Computed values

A neutral Ca-on-Y antisite (Ca_Y) in CaSSeY [R3m, no. 160] (relative to the pure elements, supercell of 28 atoms) was studied in r2SCAN+D3(BJ)-ATM+SOC (remark: doubtful: it includes the strain energy of another functional's geometry), where its formation energy equals -0.44 eV. Cd₃MgS₂Se₂ [Amm2, no. 38] was studied in r2SCAN meta-GGA, where its lattice constant a equals 4.210 Å, its lattice constant b equals 8.432 Å and its lattice constant c equals 11.89 Å. Within r2SCAN+SOC, S₂Zr₅ [C2/c, no. 15] is found to have a density of states within about 0.4 eV of the Fermi level of 0.642 states/eV per atom. Within MN12-SX, Bi₂O₂Te [I4/mmm, no. 139] is found to have a theoretical widest gap near the Fermi level of 0.510 eV and a theoretical gap between filled and empty levels of 0.510 eV.